r2SCAN+rVV10 predicts that Ba2CaSnS4 [P2/m] has a per-atom electron population of the occupied Ba(5p) states of 6.0, an occupied Ba 5p band centre relative to the VBM of -12.70 eV, a per-atom electron population of the occupied Sn(5s) states of 1.9, an occupied Sn 5s band centre relative to the VBM of -5.13 eV, a per-atom electron population of the occupied Sn(5p) states of 1.6 and a per-atom electron population of the occupied S(3p) states of 5.2.
r2SCAN+rVV10 predicts that C2H6N6 [P21/c] has a per-atom electron population of the occupied C(2p) states of 2.6, an occupied C 2p band centre relative to the VBM of -5.77 eV, a per-atom electron population of the occupied H(1s) states of 0.6, an occupied H 1s band centre relative to the VBM of -6.33 eV, a per-atom electron population of the occupied N(2p) states of 3.4 and an occupied N 2p band centre relative to the VBM of -4.91 eV.
r2SCAN+rVV10 predicts that Tb5C2Br9 [P21/c] has a per-atom electron population of the occupied Tb(5d) states of 1.9, a per-atom electron population of the occupied C(2p) states of 3.2, a per-atom electron population of the occupied Br(4p) states of 5.3 and an occupied Br 4p band centre relative to the VBM of -3.68 eV.
r2SCAN meta-GGA gives LaPdAg [Pnma] a per-atom electron population of the occupied Ag(4d) states of 9.8 and a barycentre of the filled part of the Ag 4d band referenced to the Fermi energy of -4.99 eV.